Calculated properties

Within PBEsol on r2SCAN geometries, interstitial Li in amorphous Ta50Si20N30 (relaxed from the largest voids, site-averaged) (remark: the same calculation in r2SCAN missed its lab check; a learned potential made the glass; single hops understate the barrier to diffusion) is found to have an Em of the easiest single hop of 1.18 eV and a formation energy of the saddle-point configuration of the lowest-barrier hop, with μ_Li = E(bulk Li) of 1.07 eV.
interstitial Ru in amorphous Ta50Si20N30 (relaxed from the largest voids, site-averaged) was studied in r²SCAN (remark: this method missed its lab check; a learned potential made the glass; single hops understate the barrier to diffusion), where its Em of the easiest single hop equals 1.27 eV and its formation energy of the saddle-point configuration of the lowest-barrier hop, with μ_Ru = E(bulk Ru) equals 1.09 eV.
Within RPBE on r2SCAN geometries, interstitial Ir in amorphous W39Si23N38 (relaxed from the largest voids, site-averaged) (remark: the same calculation in r2SCAN missed its lab check; a learned potential made the glass; the glass settled further at some sites; single hops understate the barrier to diffusion) is found to have an Em of the easiest single hop of 1.48 eV and a formation energy of the saddle-point configuration of the lowest-barrier hop, with μ_Ir = E(bulk Ir) of 1.94 eV.
interstitial Sn in amorphous WN (relaxed from the largest voids, site-averaged) was studied in PBEsol on r2SCAN geometries (remark: the same calculation in r2SCAN missed its lab check; a learned potential made the glass; other atoms move most in some hops; the glass settled further at some sites; single hops understate the barrier to diffusion), where its Em of the easiest single hop equals 1.57 eV and its formation energy of the saddle-point configuration of the lowest-barrier hop, with μ_Sn = E(bulk Sn) equals 3.13 eV.
interstitial Mo in amorphous Ti47N33O20 (relaxed from the largest voids, site-averaged) was studied in PBEsol on r2SCAN geometries (remark: the same calculation in r2SCAN missed its lab check; a learned potential made the glass; the glass settled further at some sites; other atoms move most in some hops; single hops understate the barrier to diffusion), where its Em of the easiest single hop equals 1.66 eV and its formation energy of the saddle-point configuration of the lowest-barrier hop, with μ_Mo = E(bulk Mo) equals 2.63 eV.
an extra Mo atom in amorphous W4N (relaxed from the largest voids, mean over sites) was studied in r²SCAN (remark: this method missed its lab check; a learned potential made the glass; other atoms move most in some hops; single hops understate the barrier to diffusion), where its Em of the easiest single hop equals 1.67 eV and its formation energy of the saddle-point configuration of the lowest-barrier hop, with μ_Mo = E(bulk Mo) equals 2.58 eV.
Within r²SCAN, interstitial Re in amorphous WN (relaxed from the largest voids, site-averaged) (remark: this method missed its lab check; a learned potential made the glass; the glass settled further at some sites; some hops don't start from their lowest state; single hops understate the barrier to diffusion) is found to have an Em of the easiest single hop of 1.75 eV and a formation energy of the saddle-point configuration of the lowest-barrier hop, with μ_Re = E(bulk Re) of 2.68 eV.
interstitial Ta in amorphous MoN (relaxed from the largest voids, site-averaged) was studied in RPBE on r2SCAN geometries (remark: the same calculation in r2SCAN missed its lab check; a learned potential made the glass; some hops end in hardly any well; other atoms move most in some hops; single hops understate the barrier to diffusion), where its Em of the easiest single hop equals 1.72 eV and its formation energy of the saddle-point configuration of the lowest-barrier hop, with μ_Ta = E(bulk Ta) equals 0.70 eV.